Calculated properties

## SiCl2F2 on the mixed silicon/titanium-terminated Ti5Si3 (0001) surface
optB88-vdW//rev-vdW-DF2 results
remark: the same calculation in rev-vdW-DF2 missed its lab check; the program warned about an electronic state
adsorption energy E_ads (negative = bound): -2.19 eV
E_f (vs. HF(g), SiH4(g), HCl(g), H2(g)): -6.47 eV

## zinc-blende GaAs (space group F-43m), vacancy of As next to interstitial H, net spin 1 μB at charge +1 and 0 μB at charge 0
HSE06 results
remark: one charge is never the lowest (negative U); one vibration describes it poorly; from an extrapolated curve; such values missed their lab check
electron–phonon coupling strength (Huang–Rhys factor) in charge state +1, from the geometry of charge state 0: 72

## monoclinic zirconia (space group P21/c, #14), fluorine incorporated on the oxygen sublattice adjacent to scandium incorporated on the zirconium sublattice, lowest-energy configuration for each charge state
r2SCAN results
remark: not checked against measurements
minimum principal component of the elastic dipole tensor for q = 0 (positive = expansive): -3.2 eV
P2 (q = 0), elastic dipole tensor eigenvalue with P1 ≤ P2 ≤ P3 (positive for expansion): -0.3 eV
largest eigenvalue of the defect force-dipole tensor at charge 0 (positive when the defect expands the lattice): 1.0 eV

## post-reaction complex for the gas-phase ligand metathesis NbCl5 + Ga(CH3)3 → Nb(CH3)Cl4 + Ga(CH3)2Cl, singlet state
ωB97M-V//ωB97X-D3(BJ) results
remark: not checked against measurements
H_rel (298 K, separated reactants as zero): -99.3 kJ mol⁻¹

## α-alumina (space group R-3c, #167), interstitial nitrogen atom, net magnetization 1 μB (q = +2), 2 μB (q = +1)
DD-r²SCAN results
remark: the same atoms are lower as another defect
ΔQ (+2/+1): 3.78 amu^½ Å
ΔR_max between charge states +2 and +1: 0.61 Å

## amorphous ZrSiO4, reaction Si-O + NH3 → Si-NH2 + H-O of one molecule with one Si-O bond, at one 1.68 Å bond picked as typical, with the attacked Si bonded to 4 O, and the leaving O to 2 Si and 1 Zr at angles of 87° and 123° to the bond
transition-state theory on r²SCAN+rVV10 results
remark: not checked against measurements; a learned potential made the glass; other bonds change too; the search is unsure in glasses with a metal; the highest of 3 saddles; includes the molecule's move from another atom, where it may react more easily; rough, as the saddle's unstable mode wasn't resolved; a higher saddle may lie on the way; no tunnelling or back reaction
log10 of the first-order rate constant in s⁻¹ at 400 °C for a molecule adjacent to the bond: -5.7
log10 of the first-order rate constant in s⁻¹ at 900 °C for a molecule adjacent to the bond: 2.1

## perovskite cell of 8 SrTiO3 units with co-substitution of 2 Sr by Bi and 2 Ti by Sc, one quasirandom cell, free-standing (stress-free), SG Cc (No. 9)
r²SCAN+rVV10 results
remark: not checked against measurements
mean bismuth–ligand distance: 2.305 Å
d_min of Bi bonds: 2.222 Å
Bi effective coordination number: 4.2
largest Bi displacement magnitude u_max from ideal positions: 0.44 Å
mean strontium–ligand distance: 2.683 Å
d_min of Sr bonds: 2.486 Å

## hydrogenated a-SiCN containing 21 atom % H (Si46N32C26H28 supercell), reaction Si-H + H2 → Si-H + H2 of one molecule with one Si-H bond, at the bond site of the lowest-energy saddle point identified
rev-vdW-DF2 on r²SCAN+rVV10 geometries results
remark: barely checked against measurements; the glass is a bond-switching model; this glass's gap and easiest reactions may be those of defects; probably about 0.2 eV too low, to judge by coupled cluster on molecules
reaction barrier measured from the molecule's most stable state beside the bond: 2.29 eV

## hexagonal La2O3 (space group P-3m1), Si on La's site next to a vacancy of O, charge 0, spin 1/2, on the O site with 4 La at a mean 2.39 Å, about Cs symmetry, nucleus: La with 6 O at 2.38 to 2.76 Å, with the most spin, mean of 2 alike
HSE06 results
remark: hardly checked against measurements for such a metal; this charge is never the stable one; the orbital term is left out, and may be large; the isotropic part lacks core polarization
¹³⁹La Fermi contact hyperfine coupling: 120 MHz
anisotropic ¹³⁹La hyperfine coupling constant b (A∥ = a + 2b): 17.2 MHz

## C/Re(0001) (single adatom)
r²SCAN+rVV10 results
nearest-neighbor Re distance at the lowest-energy site: 1.97 Å
vertical adatom height in the most favourable adsorption site, referenced to the clean surface's outermost atom: 1.19 Å
q_Bader at the most stable adsorption site: -1.01 e
adatom local spin magnetic moment, magnitude, by Hirshfeld analysis at the energetically most favourable site: 0.00 μ_B
E(hcp) − E(fcc): 0.181 eV

## pristine anatase TiO2(101), O atom (bonded to C, and to Ti of the surface; one of 2 alike) of intact adsorbed Mo(CO)6, adsorbed at an areal density of 0.86/nm²
r²SCAN on r²SCAN+rVV10 geometries results
ground-state q_Bader(O): -1.18 e
Bader charge on O in the core-hole state, including the charge of the hole: -0.72 e
adsorbate's uptake of Bader electrons in response to core ionisation (overstates the charge transfer): 0.07

## wurtzite GaN alloyed with Cr at 4.17% of the cation sites, no applied stress, one SQS realization with cell contents Ga46Cr2N48
r²SCAN+rVV10 results
remark: not checked against measurements
unit-cell parameter a: 3.184 Å
c: 5.165 Å

## 4H-silicon carbide (space group P63mc, #186), titanium incorporated on the silicon sublattice adjacent to an interstitial fluorine atom, 4H polytype, charge 0, spin 1/2, on the quasi-cubic site of Si, about Cs symmetry, nucleus: Si with 4 C at 1.83 to 1.91 Å, 3.23 Å from the atom with the most spin, mean of 2 alike
HSE06 results
remark: this charge is never the stable one; the isotropic part lacks core polarization
²⁹Si Fermi contact term: -17.4 MHz
A_dip(²⁹Si) (A∥ = A_iso + 2A_dip): -1.05 MHz

## first transition state in the aqueous oxidation of the Ge-Si bond of Ge(OH)2-Si on an edge of a ten-atom cage cut from silicon and capped with H, as on a (100) face, with Si elsewhere (a cluster model of SiGe) by H2O2, 3 further explicit waters, etchant at 1 mol/L, multistep oxidation; at this point: Si-O forms and 2 H transfers
ωB97M-V/SMD//B3LYP-D4 results
Wiberg bond order (WBO) of the germanium–silicon bond to the leaving group: 0.88
q_IAO(central Ge): 0.81 e
IAO charge q(Si) of the leaving atom: 0.37 e

## single interstitial Sn atom in a-Zr2Al2O7, q = +3, average of the lowest-energy sites of the cells
r2SCAN results
remark: this method missed its lab check; a learned potential made the glass
distance between Sn and the closest atom: 2.04 Å

## wurtzite gallium nitride, lithium incorporated on the gallium sublattice adjacent to zinc incorporated on the gallium sublattice, charge -1, spin 1, about Cs symmetry, nucleus: Zn with 4 N at 2.00 to 2.03 Å, part of the defect, 3.29 Å from the atom with the most spin
PBEsol on HSE06 geometries results
remark: the isotropic part lacks core polarization
⁶⁷Zn Fermi contact parameter a: -10.2 MHz
b(⁶⁷Zn) (hyperfine convention A∥ = a + 2b): -2.41 MHz